At the GGA-PBEsol level, In5Rh3Te2 in #217 shows a ΔE_f of -0.4 eV atom⁻¹. According to r2SCAN+rVV10, Ba2KPCl2 in #194 has a ΔE_f of -2.1 eV atom⁻¹. According to r2SCAN+rVV10, Cs2ZnTe2 in P42/mcm has a ΔE_f of -1.1 eV atom⁻¹. At the r²SCAN level, Fe3MnGeTe2Br2 in #156 shows a ΔE_f of -0.4 eV atom⁻¹. At the r²SCAN level, Ba24LaO25 in C2 shows a ΔE_f of -2.7 eV atom⁻¹. At the r2SCAN+rVV10 level, B1 thallium(I) chloride shows a ΔE_f of -1.2 eV atom⁻¹. In experiments on TlCl (cubic, Pm-3m), the formation enthalpy is -204 kJ/mol (298 K). According to r²SCAN, K2ZrO3 (potassium zirconate) in #62 has a ΔE_f of -2.7 eV atom⁻¹. At the HSE level, V15Mg7LiAsO32 in #8 shows a ΔE_f of -2.7 eV atom⁻¹. At the r²SCAN level, SnMn8C4 in #87 shows a ΔE_f of 0.0 eV atom⁻¹. According to r²SCAN, Re2CrN2 in #57 has a ΔE_f of -0.3 eV atom⁻¹. At the r2SCAN+rVV10 level, Hf2CO2 in P-3m1 shows a ΔE_f of -2.6 eV atom⁻¹. According to r2SCAN+rVV10, Ru2Ba5O9I2 in #160 has a ΔE_f of -2.3 eV atom⁻¹.